amorphous phase of In-Ga-Zn-O with 10:1:1 cation stoichiometry, defect-free by r2SCAN ΔSCF (remark: such values missed their lab check; a learned potential made the glass) -> change in the mean binding-energy difference O 1s less Ga 2p (relative to crystalline β-Ga2O3, mean over 7 quenched samples) -0.47 eV, change in the mean binding-energy difference O 1s less Ga 2p (relative to crystalline β-Ga2O3, lowest of 7 quenched samples) -0.58 eV, change in the mean binding-energy difference O 1s less Ga 2p (relative to crystalline β-Ga2O3, highest of 7 quenched samples) -0.34 eV, scatter (1σ) of the change in the mean binding-energy difference O 1s less Ga 2p (over 7 quenched samples) 0.09 eV, change in the mean binding-energy difference O 1s less In 3d (relative to crystalline In2O3, mean over 7 quenched samples) -0.09 eV, change in the mean binding-energy difference O 1s less In 3d (relative to crystalline In2O3, lowest of 7 quenched samples) -0.16 eV